{"formula": "WO3", "sg": "Pm-3m", "case": "-1.5% uniaxial strain along [001]", "xc": "SevenNet-l3i5 (machine-learned potential)", "remark": "without LO-TO splitting", "top zone-centre optical mode [cm⁻¹]": 657}
{"formula": "SnGe3Se3Te", "sg": "Pm", "case": "+5.4% shear strain between [100] and [010]", "xc": "GW (G₀W₀@PBE)", "calculated energy band gap [eV]": 0.40}
{"formula": "Pb2HfSnO6", "sg": "Fm-3m", "xc": "PBE0@PBE", "calculated minimum vertical band gap [eV]": 4.681}
{"formula": "ZrCl3", "sg": "P6_3/mcm", "case": "+0.75% uniaxial strain along [1-100]", "xc": "DFT-LDA", "calculated energy band gap [eV]": 0.00}
{"formula": "HfCoNi2Si4", "sg": "Pm", "xc": "DFT (PBE)", "shortest Hf–neighbor distance in the first coordination shell [Å]": 2.731, "maximum first-shell bond length around hafnium [Å]": 3.447}
{"formula": "TiSiC2", "sg": "P3m1", "xc": "DFT-LDA", "calculated minimum vertical band gap [eV]": 0.791}
{"formula": "PdNi", "sg": "R-3m", "xc": "r2SCAN meta-GGA", "DOS within ~0.2 eV of E_F [states/eV per atom]": 0.580, "average v_F [10⁵ m/s]": 4.935, "spin polarization near the Fermi level [%]": -49.62, "maximum site-projected spin moment [Bohr magnetons]": 1.019}
{"formula": "Si5C3", "sg": "P-43m", "case": "+1.5% biaxial strain in the (001) plane", "xc": "non-SCC DFTB (tight binding)", "lowest ω_opt(Γ) (< 0 if imaginary) [cm⁻¹]": 225.4}
{"formula": "ordered Hf0.5Ti0.5Ge", "sg": "Amm2", "case": "+3% biaxial strain in the (001) plane, other dimensions held", "xc": "DFT (PBEsol)", "mean nearest-neighbor separation [Å]": 2.713, "shortest Ti–neighbor distance in the first coordination shell [Å]": 2.681, "maximum first-shell bond length around titanium [Å]": 3.093}
{"formula": "MgSc", "sg": "R-3m", "xc": "r2SCAN meta-GGA", "remark": "doubtful: it includes the strain energy of another functional's geometry", "heat of formation [eV atom⁻¹]": 0.02}
{"formula": "CrTeO6", "sg": "P4mm", "xc": "r2SCAN+rVV10", "remark": "doubtful: so small a gap may close between the k-points", "calculated energy band gap [eV]": 0.06}
{"formula": "YAl3O6", "sg": "C2/m", "xc": "DFT (PBE)", "remark": "doubtful", "hole effective mass (harmonic mean over directions) [mₑ]": 1.803}
{"formula": "ordered Cd0.75Zn0.25Se", "sg": "P2_1", "xc": "DFT-LDA", "remark": "doubtful: it includes the strain energy of another functional's geometry", "heat of formation [eV atom⁻¹]": -0.55}
{"formula": "Ti2NbWCo8", "sg": "Pmm2", "case": "-1% biaxial strain in the (010) plane", "xc": "DFT (PBEsol)", "maximum first-shell bond length around tungsten [Å]": 2.834, "strain component in the direction normal to (010) [%]": 0.736}
{"formula": "LaIr3Si2", "sg": "P6/mmm", "xc": "PET-MAD-S 1.6 (machine-learned potential)", "atomic volume [Å³ per atom]": 16.9}
{"formula": "GaVO4", "sg": "Cmmm", "case": "at 10 GPa", "xc": "DFT (PBE)", "hole effective mass (harmonic mean over directions) [mₑ]": 1.744}